Calculated properties

- B20 MnSi: Meep, on r2SCAN wire-grid extinction ratio at 365 nm 26.7 dB, wire-grid transmittance at 365 nm 66 %
- RhPd4 (I4/m, No. 87): Meep, on r2SCAN wire-grid extinction ratio at 365 nm 24.5 dB, wire-grid transmittance at 365 nm 71 %